Crystal, Space group, System, Functional, Remark, Surface energy [J/m²]
Sc6AgTe2, P-62m, "(10-10) surface, 13.5 Å film", GGA-PBEsol, -, 1.07
InVO4-V, -, "(001)-oriented surface, t_film = 7.4 Å", MACE-MPA-0 (machine-learned potential), -, 0.84
Mg4Ag3Ge, R-3m, "(11-20) surface, 11.6 Å film", SevenNet-l3i5 (machine-learned potential), -, 0.58
ZrNbGa, I4/mmm, "(100) surface, 3.8 Å film", HSE, doubtful: it includes the strain energy of another functional's geometry, 2.18
ordered Mg0.4Zn0.6S, No. 44, "(100)-oriented surface, t_film = 3.9 Å", r2SCAN+D4, -, 0.58
Cs4PtO4, C2/m, "(010) surface, 13.2 Å film", SG4, doubtful: it includes the strain energy of another functional's geometry, 0.39
KSnBr3, No. 63, "(100)-oriented surface, t_film = 4.3 Å", GGA-PBEsol, -, 0.12
MgZrRh, No. 62, "(001)-oriented surface, t_film = 8.2 Å", GGA-PBEsol, -, 1.84
La2IrRhB2N2, No. 115, "(001)-oriented surface, t_film = 15.0 Å", rev-vdW-DF2, doubtful: it includes the strain energy of another functional's geometry, 1.19
CaLaNi4Ge2, P-6m2, "(11-20) surface, 10.2 Å film", HSE, doubtful: it includes the strain energy of another functional's geometry, 1.36
YHfNi, No. 129, "(100)-oriented surface, t_film = 13.3 Å", r²SCAN, -, 1.66
Co7Pt3, C2/m, "(100) surface, 12.8 Å film", GGA-PBEsol, -, 2.58
SnZnGe2O6, No. 15, "(001)-oriented surface, t_film = 10.6 Å", rev-vdW-DF2, doubtful: it includes the strain energy of another functional's geometry, 0.53
Ag3Cu2Al3, No. 160, "(11-20)-oriented surface, t_film = 5.7 Å", r²SCAN, -, 1.09
V3Mo, Cmcm, "(001) surface, 6.4 Å film", r²SCAN, -, 2.78
Y2CuAl3, P63/mmc, "(10-10) surface, 4.8 Å film", GGA-PBEsol, -, 1.34
MgYZn, P-62m, "(10-10) surface, 19.3 Å film", PET-OMAD-S (machine-learned potential), -, 1.16
MnVSb2O8, No. 65, "(100)-oriented surface, t_film = 9.7 Å", SOGGA, doubtful: it includes the strain energy of another functional's geometry, 0.62
UGeO4, I41/a, "(001) surface, 8.2 Å film", PBEsol+SOC, -, 0.97
Mn, R-3m, "(0001) surface, 9.9 Å film", optPBE-vdW, doubtful: it includes the strain energy of another functional's geometry, 2.71
TiAl2, No. 194, "(10-10)-oriented surface, t_film = 8.8 Å", GGA-PBEsol, -, 1.67
AgTaO3, P4/mbm, "(101) surface, 6.4 Å film", PET-OMAD-S (machine-learned potential), -, 0.65
BaYIn2, No. 123, "(110)-oriented surface, t_film = 5.5 Å", PET-OMat-S (machine-learned potential), -, 0.54
SrMg2Y, P4/mmm, "(110) surface, 5.6 Å film", r²SCAN, -, 0.71